Q: What does DFT-r2SCAN give for Ti₂Pd₃Au (#99)?
A: The number of electrons in occupied 3d states per Ti atom is 2.7, the EF-referenced center of mass of the occupied Ti 3d partial DOS is -2.21 eV, the number of electrons in occupied 4d states per Pd atom is 9.3, the EF-referenced center of mass of the occupied Pd 4d partial DOS is -3.28 eV, the number of electrons in occupied 5d states per Au atom is 9.6 and the EF-referenced center of mass of the occupied Au 5d partial DOS is -5.12 eV.

Task: estimate the DFT-r2SCAN result for SrRhZn₁₁ (#12).
Answer: number of electrons in occupied 4d states per Rh atom 8.9, EF-referenced center of mass of the occupied Rh 4d partial DOS -2.54 eV, number of electrons in occupied 3d states per Zn atom 10 and EF-referenced center of mass of the occupied Zn 3d partial DOS -7.64 eV

Task: estimate the DFT-r2SCAN result for BaSrPd₄Ge₂ (#187).
Answer: number of electrons in occupied 4p states per Ge atom 3.2 and EF-referenced center of mass of the occupied Ge 4p partial DOS -3.05 eV

Task: estimate the DFT-r2SCAN result for MgMn₃Pd₄ (#69).
Answer: number of electrons in occupied 3d states per Mn atom 5.4, EF-referenced center of mass of the occupied Mn 3d partial DOS -3.80 eV, number of electrons in occupied 4d states per Pd atom 9.5 and EF-referenced center of mass of the occupied Pd 4d partial DOS -3.70 eV

Q: What does DFT-r2SCAN give for Ni₅Cu₅Zn₂ (#12)?
A: The number of electrons in occupied 3d states per Ni atom is 9.0, the EF-referenced center of mass of the occupied Ni 3d partial DOS is -1.49 eV, the number of electrons in occupied 3d states per Cu atom is 9.8, the EF-referenced center of mass of the occupied Cu 3d partial DOS is -3.09 eV, the number of electrons in occupied 3d states per Zn atom is 10 and the EF-referenced center of mass of the occupied Zn 3d partial DOS is -7.55 eV.

Q: What does DFT-r2SCAN give for Zr₂GaN (#194)?
A: The number of electrons in occupied 4d states per Zr atom is 2.8, the EF-referenced center of mass of the occupied Zr 4d partial DOS is -2.87 eV, the number of electrons in occupied 4s states per Ga atom is 1.2, the EF-referenced center of mass of the occupied Ga 4s partial DOS is -6.20 eV, the number of electrons in occupied 4p states per Ga atom is 2.2 and the EF-referenced center of mass of the occupied Ga 4p partial DOS is -2.41 eV.

Q: What does DFT-r2SCAN give for BaCuScS₃ (#63)?
A: The number of electrons in occupied 5p states per Ba atom is 6.0, the occupied Ba 5p band centre relative to the VBM is -12.99 eV, the number of electrons in occupied 3d states per Cu atom is 9.7, the occupied Cu 3d band centre relative to the VBM is -2.09 eV, the number of electrons in occupied 3d states per Sc atom is 1.7 and the number of electrons in occupied 3p states per S atom is 5.1.

Q: What does DFT-r2SCAN give for AgInGaSn (#25)?
A: The number of electrons in occupied 4d states per Ag atom is 9.7, the EF-referenced center of mass of the occupied Ag 4d partial DOS is -5.37 eV, the number of electrons in occupied 5s states per In atom is 1.3, the EF-referenced center of mass of the occupied In 5s partial DOS is -5.32 eV, the number of electrons in occupied 5p states per In atom is 2.0 and the EF-referenced center of mass of the occupied In 5p partial DOS is -3.63 eV.

Q: What does DFT-r2SCAN give for Y₃PdPt₂In₃ (#189)?
A: The number of electrons in occupied 4d states per Y atom is 2.0, the EF-referenced center of mass of the occupied Y 4d partial DOS is -2.51 eV, the number of electrons in occupied 4d states per Pd atom is 9.3, the EF-referenced center of mass of the occupied Pd 4d partial DOS is -3.34 eV, the number of electrons in occupied 5d states per Pt atom is 9.0 and the EF-referenced center of mass of the occupied Pt 5d partial DOS is -3.34 eV.

Q: What does r2SCAN+rVV10 give for CsAgCu₂I₄ (#23)?
A: The number of electrons in occupied 5p states per I atom is 5.5 and the occupied I 5p band centre relative to the VBM is -2.52 eV.

Task: estimate the DFT-r2SCAN result for EuSbO₂I (#63).
Answer: number of electrons in occupied 5d states per Eu atom 0.9, occupied Eu 5d band centre relative to the VBM -5.40 eV, number of electrons in occupied 4f states per Eu atom 7.0, occupied Eu 4f band centre relative to the VBM -0.10 eV, number of electrons in occupied 5s states per Sb atom 1.5 and occupied Sb 5s band centre relative to the VBM -9.08 eV

Q: What does r2SCAN+rVV10 give for C₈H₁₀CdClN₅O₂S₂ (#4)?
A: The number of electrons in occupied 3p states per Cl atom is 5.7 and the occupied Cl 3p band centre relative to the VBM is -2.43 eV.

Q: What does r2SCAN+rVV10 give for TlPuBr₆ (#148)?
A: The number of electrons in occupied 4p states per Br atom is 5.1 and the occupied Br 4p band centre relative to the VBM is -1.31 eV.

Q: What does DFT-r2SCAN give for Ca₃Ga₂GeSi (#44)?
A: The number of electrons in occupied 4p states per Ge atom is 3.7, the EF-referenced center of mass of the occupied Ge 4p partial DOS is -2.29 eV, the number of electrons in occupied 3p states per Si atom is 3.7 and the EF-referenced center of mass of the occupied Si 3p partial DOS is -2.33 eV.

Task: estimate the DFT-r2SCAN result for Ti2Cu2GeSiAs2 (P-4m2).
Answer: number of electrons in occupied 4p states per Ge atom 2.9, EF-referenced center of mass of the occupied Ge 4p partial DOS -4.29 eV, number of electrons in occupied 3p states per Si atom 2.8, number of electrons in occupied 4s states per As atom 1.6, EF-referenced center of mass of the occupied As 4s partial DOS -12.09 eV and number of electrons in occupied 4p states per As atom 4.0

Task: estimate the DFT-r2SCAN result for Mg8Au3Bi2 (Cmmm).
Answer: number of electrons in occupied 5d states per Au atom 9.8, EF-referenced center of mass of the occupied Au 5d partial DOS -5.20 eV, number of electrons in occupied 6s states per Bi atom 1.9, EF-referenced center of mass of the occupied Bi 6s partial DOS -11.28 eV, number of electrons in occupied 6p states per Bi atom 4.9 and EF-referenced center of mass of the occupied Bi 6p partial DOS -2.66 eV

Q: What does DFT-r2SCAN give for HfCrGe (#62)?
A: The number of electrons in occupied 5d states per Hf atom is 3.1, the EF-referenced center of mass of the occupied Hf 5d partial DOS is -2.28 eV, the number of electrons in occupied 3d states per Cr atom is 5.0, the EF-referenced center of mass of the occupied Cr 3d partial DOS is -1.99 eV, the number of electrons in occupied 4s states per Ge atom is 1.3 and the EF-referenced center of mass of the occupied Ge 4s partial DOS is -9.48 eV.

Q: What does DFT-r2SCAN give for Y₄Fe₃In₁₆ (#123)?
A: The number of electrons in occupied 4d states per Y atom is 2.3, the EF-referenced center of mass of the occupied Y 4d partial DOS is -2.34 eV, the number of electrons in occupied 3d states per Fe atom is 6.8, the EF-referenced center of mass of the occupied Fe 3d partial DOS is -2.64 eV, the number of electrons in occupied 5s states per In atom is 1.1 and the EF-referenced center of mass of the occupied In 5s partial DOS is -5.88 eV.

Task: estimate the DFT-r2SCAN result for CoAuSb₂ (#164).
Answer: number of electrons in occupied 3d states per Co atom 8.1, EF-referenced center of mass of the occupied Co 3d partial DOS -1.68 eV, number of electrons in occupied 5d states per Au atom 9.6, EF-referenced center of mass of the occupied Au 5d partial DOS -5.07 eV, number of electrons in occupied 5s states per Sb atom 1.7 and EF-referenced center of mass of the occupied Sb 5s partial DOS -9.73 eV

Task: estimate the DFT-r2SCAN result for YbAl₂Si₂O₈ (#165).
Answer: number of electrons in occupied 3p states per Si atom 0.9, EF-referenced center of mass of the occupied Si 3p partial DOS -9.53 eV, number of electrons in occupied 2p states per O atom 5.0 and EF-referenced center of mass of the occupied O 2p partial DOS -7.85 eV

Q: What does r2SCAN+rVV10 give for Li₂Ba₂SbP (#187)?
A: The number of electrons in occupied 5p states per Ba atom is 6.0, the occupied Ba 5p band centre relative to the VBM is -13.30 eV, the number of electrons in occupied 5s states per Sb atom is 1.7, the occupied Sb 5s band centre relative to the VBM is -8.03 eV, the number of electrons in occupied 5p states per Sb atom is 5.0 and the occupied Sb 5p band centre relative to the VBM is -1.18 eV.

Q: What does DFT-r2SCAN give for Bi2InO5 (Pnma)?
A: The number of electrons in occupied 6s states per Bi atom is 1.6, the EF-referenced center of mass of the occupied Bi 6s partial DOS is -8.95 eV, the number of electrons in occupied 6p states per Bi atom is 1.3, the EF-referenced center of mass of the occupied Bi 6p partial DOS is -4.48 eV, the number of electrons in occupied 5s states per In atom is 0.6 and the EF-referenced center of mass of the occupied In 5s partial DOS is -5.64 eV.

Task: estimate the DFT-r2SCAN result for Er₅Ni₂In₄ (#55).
Answer: number of electrons in occupied 5p states per In atom 2.3 and EF-referenced center of mass of the occupied In 5p partial DOS -2.35 eV

Task: estimate the DFT-r2SCAN result for Sr₂Rh₁₂P₇ (#147).
Answer: number of electrons in occupied 4d states per Rh atom 8.2, EF-referenced center of mass of the occupied Rh 4d partial DOS -3.17 eV, number of electrons in occupied 3p states per P atom 3.5 and EF-referenced center of mass of the occupied P 3p partial DOS -5.37 eV

Q: What does DFT-r2SCAN give for LaSbS₃ (#62)?
A: The number of electrons in occupied 5d states per La atom is 1.7, the number of electrons in occupied 4f states per La atom is 0.2, the occupied La 4f band centre relative to the VBM is -1.72 eV, the number of electrons in occupied 5s states per Sb atom is 1.8, the occupied Sb 5s band centre relative to the VBM is -8.20 eV and the number of electrons in occupied 5p states per Sb atom is 2.4.

Q: What does r2SCAN+rVV10 give for Rb₂Te₅ (#12)?
A: The number of electrons in occupied 4p states per Rb atom is 6.0, the occupied Rb 4p band centre relative to the VBM is -11.51 eV, the number of electrons in occupied 5s states per Te atom is 1.9, the occupied Te 5s band centre relative to the VBM is -11.05 eV, the number of electrons in occupied 5p states per Te atom is 4.3 and the occupied Te 5p band centre relative to the VBM is -2.58 eV.

Task: estimate the DFT-r2SCAN result for Zr8N7 (C2/m).
Answer: number of electrons in occupied 4d states per Zr atom 2.5, EF-referenced center of mass of the occupied Zr 4d partial DOS -3.81 eV, number of electrons in occupied 2p states per N atom 4.1 and EF-referenced center of mass of the occupied N 2p partial DOS -5.37 eV

Q: What does DFT-r2SCAN give for V2MnB2 (P4/mbm)?
A: The number of electrons in occupied 3d states per V atom is 3.9, the EF-referenced center of mass of the occupied V 3d partial DOS is -2.96 eV, the number of electrons in occupied 3d states per Mn atom is 5.8, the EF-referenced center of mass of the occupied Mn 3d partial DOS is -2.54 eV, the number of electrons in occupied 2p states per B atom is 2.7 and the EF-referenced center of mass of the occupied B 2p partial DOS is -4.37 eV.

Task: estimate the DFT-r2SCAN result for CaFe₃Si₂ (#194).
Answer: number of electrons in occupied 3d states per Fe atom 6.9, EF-referenced center of mass of the occupied Fe 3d partial DOS -2.47 eV, number of electrons in occupied 3p states per Si atom 3.4 and EF-referenced center of mass of the occupied Si 3p partial DOS -3.30 eV

Task: estimate the r2SCAN+U result for BaNdMn₂O₅ (#123).
Answer: number of electrons in occupied 2p states per O atom 5.1 and EF-referenced center of mass of the occupied O 2p partial DOS -3.87 eV

Task: estimate the r2SCAN+rVV10 result for Ag4Bi3GeTe8 (R-3m).
Answer: number of electrons in occupied 4d states per Ag atom 9.9, EF-referenced center of mass of the occupied Ag 4d partial DOS -4.21 eV, number of electrons in occupied 6s states per Bi atom 2.0, EF-referenced center of mass of the occupied Bi 6s partial DOS -10.96 eV, number of electrons in occupied 6p states per Bi atom 2.6 and number of electrons in occupied 4s states per Ge atom 1.9

Q: What does DFT-r2SCAN give for EuAl (#59)?
A: The number of electrons in occupied 5d states per Eu atom is 1.6, the EF-referenced center of mass of the occupied Eu 5d partial DOS is -1.73 eV, the number of electrons in occupied 4f states per Eu atom is 6.8, the EF-referenced center of mass of the occupied Eu 4f partial DOS is -0.43 eV, the number of electrons in occupied 3p states per Al atom is 2.1 and the EF-referenced center of mass of the occupied Al 3p partial DOS is -2.12 eV.